Simulation summary

crystal	space group	system	method	remark	result
wet-etch step in which aqueous OH⁻ breaks the Si-Ge bond of the SiGe cluster model SiH2(GeH3)-GeH3	-	3 additional explicit H₂O, etchant at 1 mol L⁻¹, associative reaction path	ωB97M-V/SMD//B3LYP-D4	this method missed its lab check; no saddle was found, so a constrained structure stands in for it	electronic energy of the second transition state (Si–Ge bond breaking) with respect to the isolated reactants -33.3 kJ mol⁻¹
cubic Si (elemental silicon)	#227	relaxed (111)[11-2] shear, constant hydrostatic P = 8 GPa, stress and strain measured from the pressurized state	r2SCAN	-	lowest phonon frequency on a small supercell's q-grid at shear strain γ = 24.5% (zone-center acoustic modes omitted, negative for an unstable mode) 3.28 THz
clean tungsten (110) surface	-	reaction HfCp(NMe2)3 → C11H22HfN3* + H* (by C-H scission; HfCp(NMe2)3 = (cyclopentadienyl)tris(dimethylamido)hafnium) at a full inhibitor layer of C6H6 (bound by C6H6 → C6H5* + ½ H2; 2.7 per nm²), less one molecule per cell,, 1.48 nm² periodic slab, gas held at 10 Pa	transition-state theory on optB88-vdW//r2SCAN+rVV10	not checked against measurements; assumes that the H is carried off; with estimated vibrations	log₁₀ of the net reaction rate per surface site (s⁻¹) at 150 °C, side reactions ignored 0.3; log₁₀ of the net reaction rate per surface site (s⁻¹) at 250 °C, side reactions ignored 0.0; log₁₀ of the net reaction rate per surface site (s⁻¹) at 350 °C, side reactions ignored -1.1
pseudomorphic Pt overlayer on Au(111)	-	3 monolayers	r2SCAN+rVV10	-	work function (WF) 5.67 eV; minimum interatomic distance between the first monolayer and substrate Au 2.82 Å; Bader charge per atom in the first layer -0.02 e; magnitude of the Hirshfeld spin moment per top-layer atom 0.39 Bohr magnetons; εd − EF (top layer) -2.15 eV
gaseous ClF5	-	name: chlorine pentafluoride	binary-encounter-Bethe (BEB) theory on Hartree-Fock orbitals with an ωB97M-V threshold	not checked against measurements	total electron-impact ionization cross section at 15 eV 0.0657 Å²; total electron-impact ionization cross section at 20 eV 0.413 Å²; total electron-impact ionization cross section at 30 eV 2.36 Å²; total electron-impact ionization cross section at 50 eV 5.02 Å²; total electron-impact ionization cross section at 70 eV 6.33 Å²; total electron-impact ionization cross section at 100 eV 7.07 Å²
bare β-Si3N4(0001)	-	B atom (in BCl2; bonded to 2 Cl, and to N of the surface) of reacted BCl3 (split into BCl2 (on N and Si) and Cl (on Si)), coverage 0.67 per nm²	HSE06 ΔSCF on r2SCAN+rVV10 geometries	not checked against measurements; the surface is metastable, as it has a lower form; other products may be lower; less sure, as electrons probably drifted into a level that the hole pulls down	B 1s BE shift from B with 3 bonded Cl neighbors in BCl3 vapor -1.16 eV
bare Cu(100) substrate	-	ordered monolayer of the thiol C8H18S (R-SH → RS* + ½ H2, R = octyl), packing density 3.94 molecules/nm², 1 per supercell	BEEF-vdW on rev-vdW-DF2 geometries	not checked against measurements	substrate workfunction (WF) before SAM deposition 4.73 eV
gas-phase dissociation SiH2(CF3)⁺ (rearranged) → SiH2⁺ + CF3	-	-	ωB97M-V//ωB97X-D3(BJ)	not checked against measurements	dissociation energy at 0 K 5.01 eV
reaction Rh(acac)3(g) + 3/2 SiH4(g) → Rh(s) + 3/2 SiH3OC(CH3)(CHC(CH3)(O))(g) + 3/2 Hacac(g)	-	Hacac: acetylacetone (enol), acac: acetylacetonate	r2SCAN+rVV10//rev-vdW-DF2	this method missed its lab check, putting depositions too far uphill	reaction energy (electronic) -0.86 eV; free energy change of the reaction at 200 °C, 1 bar of each gas -1.53 eV; free energy change of the reaction at 300 °C, 1 bar of each gas -1.68 eV; free energy change of the reaction at 400 °C, 1 bar of each gas -1.83 eV
GaN(10-10) with adsorbed NH2 (one per top Ga) and H (one per top N)	-	reaction N-GaMe2* + H → N-GaMe* + CH4 (ligand's removal by a hydrogen atom; following N-H* + GaMe3 → N-GaMe2* + CH4; the grafted Ga is bonded to one N and one NH2 of the surface), 0.99 nm² simulation cell	RPBE//r2SCAN+rVV10	not checked against measurements	reaction energy ΔE, separated reactants → separated products -2.10 eV; energy change from the separated reactants to the separated products, at the energetically preferred site found -2.12 eV; energy change from separated reactants to products still adsorbed on the surface -1.88 eV; energy cost of desorbing the gaseous product from the surface -0.23 eV
SiCH2CHCH2 on Si-terminated MnP-type RhSi(011), axes b < a < c	-	-	r2SCAN+rVV10//rev-vdW-DF2	the same calculation in rev-vdW-DF2 missed its lab check	ΔEf (vs. CH4(g), SiH4(g), H2(g)) 1.92 eV
amorphous InGaZnO4 generated with a cooling rate of 270 K/ps	-	O atom (neighbours Ga at 1.88 Å (which has 4 O), Zn at 1.98 Å (3 O), Zn at 2.04 Å (4 O), In at 2.37 Å (5 O); 3.19 Å from the defect) at an O vacancy (charge +1; the missing O was bonded to 1 In and 2 Zn; nearest metals Zn at 1.9 Å, Zn at 2.0 Å, In at 2.7 Å, Ga at 3.6 Å and Zn at 3.6 Å)	r2SCAN	not checked against measurements; a learned potential made the glass; this form is never the stable one in HSE06	¹⁷O isotropic hyperfine coupling constant -49.0 MHz; ¹⁷O hyperfine principal value (smallest in magnitude) -39.7 MHz; principal value of A(¹⁷O) with the second-largest magnitude -39.8 MHz; ¹⁷O hyperfine tensor eigenvalue of greatest magnitude -67.5 MHz
NH3 on am-SiO2 with a surface OH concentration of 4.1×10¹⁴ cm⁻²	-	0.69 intact molecules per nm²	RPBE-D3//r2SCAN+rVV10	the same calculation in r2SCAN+rVV10 missed its lab check; one small patch, and a learned potential made the glass; the surface is metastable, as it has a lower form	adsorption energy (negative if bound) -0.86 eV
cubic boron monoarsenide	-	Li interstitial, q = +1	r2SCAN	-	direction-independent on-site spring constant k of lithium 7.5 eV/Å²
dissociative ionization of gaseous TiCl2(NH2)2 to TiCl2(NH2)⁺ + NH2 + 2e⁻ by electron impact	-	-	CCSD(T)//ωB97X-D3(BJ)	not checked against measurements; some of this molecule's thresholds have a large triples correction	thermodynamic threshold energy at 0 K 11.60 eV
the aqueous cleavage of the Ge-O bond of Ge(OH)3-OSiH3 (a cluster model of SiGe's oxide) by HCl	-	3 further explicit waters, etchant at 1 mol/L, its parts already together, associative path	DLPNO-CCSD(T)/CBS//B3LYP-D4 plus ωB97M-V/SMD solvation	this method missed its lab check	effective activation Gibbs energy at 25 °C (maximum rise above the lowest preceding minimum, reactants included) 39.9 kJ mol⁻¹; log10 of the Eyring rate constant per bond (s⁻¹) at 25 °C and 1 M preassociated etchant 5.8
gas-phase reaction WO(NEt2)4 → WO(NEt2)3 + NEt2	-	-	a collision-limit estimate on ωB97M-V//PBE0-D3(BJ)	not checked against measurements	log10 of the upper-bound first-order rate constant (s⁻¹) in the high-pressure limit at 200 °C -1.8; log10 of the upper-bound first-order rate constant (s⁻¹) in the high-pressure limit at 300 °C 2.4; log10 of the upper-bound first-order rate constant (s⁻¹) in the high-pressure limit at 400 °C 5.4
gaseous N(OH)⁻	-	doublet, anion of: hydroxonitrogen	ωB97X-D3(BJ)	more diffuse functions might bind the anion more; the ion is at best metastable	ZPE correction 0.357 eV
gaseous Sn(SH)	-	name: (sulfanyl)tin	ωB97M-V//ωB97X-D3(BJ)	-	weight of Sn-centered 5p orbitals in the relaxed anion's excess-electron orbital 90 %; weight of S-centered 3p orbitals in the relaxed anion's excess-electron orbital 8 %; excess-electron orbital RMS radius (optimised anion) 2.2 Å
the reaction CH3N(CH3)CH2CHN(CH3)CH3* + O* → CH3N(CH3)CH2CN(CH3)CH3* + OH* on Ni(111)	-	-	optB88-vdW//rev-vdW-DF2	the same calculation in rev-vdW-DF2 missed its lab check	activation energy relative to the separately adsorbed reactants 1.35 eV
amorphous In-Ga-Zn oxide (In:Ga:Zn = 2:3:1)	-	O atom (neighbours Zn at 1.98 Å (which has 4 O), In at 2.01 Å (3 O), In at 2.11 Å (5 O); 3.01 Å from the defect) at an O vacancy (charge +1; the missing O was bonded to 3 In; nearest metals In at 1.7 Å, In at 2.2 Å, In at 2.3 Å, Ga at 3.1 Å and Zn at 3.4 Å)	r2SCAN	a learned potential made the glass; this form is never the stable one in HSE06	local s spin magnetization inside the PAW sphere 0.005 electrons; α minus β p-electron population in the atom's PAW sphere 0.041 electrons
gas-phase reaction Ir(Me-amd)(C2H4)2 + H2 → IrH(C2H4)2 + HMe-amd	-	Me-amd: N,N'-dimethylacetamidinato	PBE0-D3(BJ)	not checked against measurements	reaction enthalpy ΔHr at T = 298 K 103.6 kJ mol⁻¹; entropy of reaction, ΔS_rxn (T = 298 K, P = 1 bar) 74 J/(mol K)
decomposition of surface-bound RuCl2(CO)2 to surface-bound RuCl2(CO) and CO on aluminum-terminated RuAl(100)	-	-	optB88-vdW//rev-vdW-DF2	the same calculation in rev-vdW-DF2 missed its lab check	activation energy from the adsorbed reactant 1.25 eV
XeF2 on the bare (101) surface of anatase TiO2	-	0.86 intact molecules per nm²	RPBE-D3//r2SCAN+rVV10	not checked against measurements; at best metastable, as a reacted form is lower in r2SCAN+rVV10	adsorption energy (negative if bound) -0.56 eV
the gas-phase dissociation InH3(NH3)⁺ (in loosely held pieces) → InH3⁺ (as loosely held pieces) + NH3	-	-	ωB97M-V//ωB97X-D3(BJ)	not checked against measurements	dissociation energy at 0 K 2.38 eV
an isolated pair of neutral B and La atoms	-	lowest electronic state found, head-on collision, by centre-of-mass energy	scalar-relativistic MP2	not checked against measurements	minimum interatomic separation R_min in a collision at 1000 eV 0.4145 Å; minimum interatomic separation R_min in a collision at 3000 eV 0.2611 Å
vapor-phase Fe(CO)3 splitting into neutral Fe(CO)2 and CO fragments	-	-	B2GP-PLYP-D3(BJ)//ωB97X-D3(BJ)	not checked against measurements; spin-contaminated	BDE(0 K) 1.34 eV
pre-reaction complex of the gas-phase ligand exchange NbF5 + Al(C2H5)3 → Nb(C2H5)F4 + Al(C2H5)2F	-	spin-zero state	ωB97X-D3(BJ)	-	r_Nb–F (bond cleaved in the reaction) 1.94 Å; Mayer bond index of the Nb-F bond that the reaction cleaves 0.64; r_Al–C (bond cleaved in the reaction) 1.99 Å; Mayer bond index of the Al-C bond that the reaction cleaves 0.95; niobium–carbon distance for the bond that the reaction forms 3.69 Å; MBO(Nb–C) for the bond formed during the reaction 0.00
Pt2Si3	P63/mmc	r2SCAN structure	HSE06	-	Fermi velocity averaged over the Fermi surface 11.2 ×10⁵ m/s
HfSiO4 (amorphous)	-	reaction Si-O + H2 → Si-H + H-O of one molecule with one Si-O bond, single site picked for low TS energy, d(Si–O) = 1.62 Å, attacked Si coordination 4 O, leaving O coordination 1 Si + 2 Hf, angles to the bond at that O = 98°, 155°	r2SCAN+rVV10	this method missed its lab check on reaction energies; a learned potential made the glass; other bonds change too; the search is unsure in glasses with a metal; the attacked bond doesn't fully break	ΔG_rxn (25 °C, each gas at 1 bar) 1.33 eV; ΔG_rxn (400 °C, each gas at 1 bar) 1.82 eV; ΔG_rxn (900 °C, each gas at 1 bar) 2.50 eV
LiLaGe2	Pnma	r2SCAN structure, axes b < a < c	PBEsol + Boltzmann transport with a constant mean free path	the same calculation in r2SCAN missed its lab check; so anisotropic that a polycrystal's value can lie far from the mean	ordinary low-field Hall coefficient RH for B ∥ a at 295 K (negative for electrons) 5.11 ×10⁻¹⁰ m³/C; low-field Hall coefficient R0 for H ∥ b at T = 295 K -4.42 ×10⁻¹⁰ m³/C; ordinary weak-field Hall coefficient at 295 K with the field along the c axis (negative for electron-like carriers) 2.09 ×10⁻¹⁰ m³/C; direction-averaged ordinary low-field Hall coefficient RH at 295 K (negative for electrons) 0.927 ×10⁻¹⁰ m³/C
Ir(PF3)2(ads) on IrAl(110) with Al/Ir termination	-	-	rev-vdW-DF2	this method missed its lab check	ΔEf [Ir(s), HF(g), PH3(g), H2(g) reference] -5.20 eV